Computed values

At the PET-OMAD-S (machine-learned potential) level, Ca₂GaIr₂ [Immm] shows a frequency of the lowest Γ-point optical mode (negative values denote imaginary frequencies) of 103.6 cm⁻¹.

According to PBEsol, Co3PtPd2 [C2/m] has a frequency of the lowest Γ-point optical mode (negative values denote imaginary frequencies) of 89.74 cm⁻¹.